La8RuSn2 (C2/m, No. 12) | r2SCAN | La 5d partial density of states at the Fermi level per eV per La atom: 1.03 | La 4f partial density of states at the Fermi level per eV per La atom: 0.13 | Ru 4d partial density of states at the Fermi level per eV per Ru atom: 0.55 | Sn 5s partial density of states at the Fermi level per eV per Sn atom: 0.026 | Sn 5p partial density of states at the Fermi level per eV per Sn atom: 0.14
La5Pt6 (Cmmm, No. 65) | r2SCAN | La 5d partial density of states at the Fermi level per eV per La atom: 0.79 | La 4f partial density of states at the Fermi level per eV per La atom: 0.077 | Pt 5d partial density of states at the Fermi level per eV per Pt atom: 0.18
Sr2Al3Ge (R-3m, No. 166) | r2SCAN | Sr 4d partial density of states at the Fermi level per eV per Sr atom: 0.36 | Al 3p partial density of states at the Fermi level per eV per Al atom: 0.35 | Ge 4s partial density of states at the Fermi level per eV per Ge atom: 0.017 | Ge 4p partial density of states at the Fermi level per eV per Ge atom: 0.29
K4Ce3HfSe8 (R-3m, No. 166) | r2SCAN+rVV10 | Ce 5d partial density of states at the Fermi level per eV per Ce atom: 0.48 | Ce 4f partial density of states at the Fermi level per eV per Ce atom: 0.95 | Hf 5d partial density of states at the Fermi level per eV per Hf atom: 2.13 | Se 4p partial density of states at the Fermi level per eV per Se atom: 0.052